Cs2NiI6 (P63mc) / r²SCAN+rVV10 / atomic volume 38.8 Å³ per atom
BiCmBr6 (R3) / HSE06+D3 / atomic volume 33.5 Å³ per atom
TlAu4I5 (P-421m) / r²SCAN+rVV10 / atomic volume 33.1 Å³ per atom
GdNi4P2 (P42/mnm) / r²SCAN / atomic volume 12.9 Å³ per atom